DFT results

When AuPSe4 (P-1) is calculated with HSE06+D3(BJ), the volume is 27 Å³/atom.